At the GGA-PBEsol level, rhombohedral Sr3Al2O6 (space group #167) shows an elastic constant C33 of 98.31 GPa, an elastic constant C44 of 10.46 GPa, a polycrystalline Poisson's ratio ν (Hill average) of 0.368, a polycrystalline longitudinal sound velocity of 4.962 km/s, a polycrystalline transverse sound velocity of 2.265 km/s and a Debye temperature from elastic constants of 308.1 K.

At the GGA-PBEsol level, Ti5WRu4 (space group P4/mmm) (on the lattice of V5WRu4) shows an elastic constant C33 of 520.9 GPa, an elastic constant C44 of 112.4 GPa, a polycrystalline Poisson's ratio ν (Hill average) of 0.319, a polycrystalline longitudinal sound velocity of 6.823 km/s, a polycrystalline transverse sound velocity of 3.517 km/s and a Debye temperature from elastic constants of 494.4 K.

According to r²SCAN, Rb5CuO2Te (space group P4/mmm) (on the lattice of Cs5CuO2Te) has an elastic constant C33 of 20.51 GPa, an elastic constant C44 of 5.90 GPa, a polycrystalline Poisson's ratio ν (Hill average) of 0.233, a polycrystalline longitudinal sound velocity of 2.480 km/s, a polycrystalline transverse sound velocity of 1.464 km/s and a Debye temperature from elastic constants of 143.6 K.

At the HSE06 level, rhombohedral Sc4AuAg2Al (space group #166) (constrained to the Sc4AuAg2In lattice) shows an elastic constant C33 of 157.6 GPa, an elastic constant C44 of 34.60 GPa, a polycrystalline Poisson's ratio ν (Hill average) of 0.292, a polycrystalline longitudinal sound velocity of 4.534 km/s, a polycrystalline transverse sound velocity of 2.457 km/s and a Debye temperature from elastic constants of 297.9 K.

At the r2SCAN+rVV10 level, trigonal Hf4MoS8Te2 (space group #156) shows an elastic constant C33 of 38.98 GPa, an elastic constant C44 of 11.16 GPa and a polycrystalline Poisson's ratio ν (Hill average) of 0.217.

At the r²SCAN level, tetragonal HfAgSi2 (space group #129) shows an elastic constant C33 of 169.9 GPa, an elastic constant C44 of 81.30 GPa, a polycrystalline Poisson's ratio ν (Hill average) of 0.256, a polycrystalline longitudinal sound velocity of 5.182 km/s, a polycrystalline transverse sound velocity of 2.970 km/s and a Debye temperature from elastic constants of 384.8 K.

At the GGA-PBEsol level, tetragonal La2SnO2 (space group #139) shows an elastic constant C33 of 73.74 GPa, an elastic constant C44 of 25.37 GPa, a polycrystalline Poisson's ratio ν (Hill average) of 0.267, a polycrystalline longitudinal sound velocity of 3.988 km/s, a polycrystalline transverse sound velocity of 2.249 km/s and a Debye temperature from elastic constants of 261.8 K.

At the rev-vdW-DF2 level, trigonal LaHBrI (space group #164) shows an elastic constant C33 of 26.73 GPa, an elastic constant C44 of 7.55 GPa and a polycrystalline Poisson's ratio ν (Hill average) of 0.236.

At the r2SCAN+D3(BJ) level, rhombohedral GeP (space group #166) (constrained to the SiP lattice) shows an elastic constant C33 of 55.77 GPa, an elastic constant C44 of 22.00 GPa and a polycrystalline Poisson's ratio ν (Hill average) of 0.213.

According to r²SCAN, Ti6PdSe2 (space group P-62m) (on the lattice of Zr6PdSe2) has an elastic constant C33 of 88.67 GPa, an elastic constant C44 of 30.30 GPa, a polycrystalline Poisson's ratio ν (Hill average) of 0.217, a polycrystalline longitudinal sound velocity of 4.076 km/s, a polycrystalline transverse sound velocity of 2.450 km/s and a Debye temperature from elastic constants of 296.6 K.

According to GGA-PBEsol, trigonal Fr3HI2 (space group #164) has an elastic constant C33 of 13.82 GPa, an elastic constant C44 of 8.21 GPa, a polycrystalline Poisson's ratio ν (Hill average) of 0.291, a polycrystalline longitudinal sound velocity of 1.653 km/s, a polycrystalline transverse sound velocity of 0.897 km/s and a Debye temperature from elastic constants of 81.11 K.

At the r²SCAN level, rhombohedral IrAlF6 (space group #148) shows an elastic constant C33 of 119.3 GPa, an elastic constant C44 of 79.76 GPa, a polycrystalline Poisson's ratio ν (Hill average) of 0.187, a polycrystalline longitudinal sound velocity of 4.304 km/s, a polycrystalline transverse sound velocity of 2.671 km/s and a Debye temperature from elastic constants of 390.8 K.